Calculated properties

β-Si3N4 [P63/m], Cr on Si's site, charge 0, spin 1, about Cs symmetry, nucleus: N with 2 Si at 1.71 to 1.72 Å and 1 Cr at 1.84 Å, 1.84 Å from the atom with the most spin, mean of 2 alike by r²SCAN on HSE06 geometries (remark: in a test radical the isotropic part was over 25% off the all-electron value) => a_iso(¹⁴N) -2.69 MHz, ¹⁴N anisotropic hyperfine constant b (A∥ = a + 2b) 1.02 MHz